{"formula": "monoclinic ordered In0.5Ga0.5AlO3", "sg": "C2/c, no. 15", "xc": "LDA", "hole eff. mass (directional harmonic avg.) [m₀]": 1.038}
{"formula": "WMoS3Se", "sg": "Pm", "case": "sheet, 1 layer", "xc": "r2SCAN+rVV10", "hole eff. mass (directional harmonic avg.) [m₀]": 0.505}
{"formula": "monoclinic ordered Cs0.5Rb0.5InO", "sg": "Cm, no. 8", "xc": "TASK", "hole eff. mass (directional harmonic avg.) [m₀]": 1.434}
{"formula": "monoclinic Nb2VO6", "sg": "C2/m, no. 12", "xc": "AK13", "remark": "doubtful", "hole eff. mass (directional harmonic avg.) [m₀]": 5.113}
{"formula": "tetragonal Al2S2Te", "sg": "I41md, no. 109", "xc": "WC", "hole eff. mass (directional harmonic avg.) [m₀]": 1.639}
{"formula": "monoclinic Hf2TiSnS8", "sg": "P2/m, no. 10", "xc": "r2SCAN+D3(BJ)", "hole eff. mass (directional harmonic avg.) [m₀]": 0.855}
{"formula": "monoclinic CsK2InF4", "sg": "Cm, no. 8", "xc": "r2SCAN", "hole eff. mass (directional harmonic avg.) [m₀]": 2.223, "Voigt–Reuss–Hill shear modulus [GPa]": 6.86, "polycrystalline Young's modulus (Hill) [GPa]": 18.38, "formation energy referenced to the R3m phases of Cs3InF4 and K3InF4 [meV atom⁻¹]": 32.56, "Poisson's ratio νH in the Hill approximation": 0.340, "polycrystalline longitudinal sound velocity [km/s]": 2.778}
{"formula": "orthorhombic Cu2SiSe3", "sg": "Cmc21, no. 36", "xc": "vdW-DF3-opt1", "hole eff. mass (directional harmonic avg.) [m₀]": 0.637}